DFT results

Calculations on a neutral Ge-on-Si antisite (site 4 of 5) in SiGe (Cm) (30-atom cell) with DFT (LDA) yield a calculated widest gap near the Fermi level of 0.464 eV and a calculated gap between filled and empty levels of 0.464 eV. Experimentally, Si0.5Ge0.5 (alloy, amorphous) has an optical gap of 1.43 eV (film, hydrogenated a-Si,Ge:H, about 50 at.% Ge, magnetron sputtered, Tauc plot).
With DFT (r2SCAN), we obtain for a Sb substitutional on Si (Sb_Si) in 2H-CSi (No. 186) (-0.75% equibiaxial strain parallel to (0001), Sb doping level 25%) a calculated widest gap near the Fermi level of 0.340 eV and a calculated gap between filled and empty levels of 0.340 eV. Experiment gives undoped CSi (2H, P63mc) a band gap of 3.2 eV.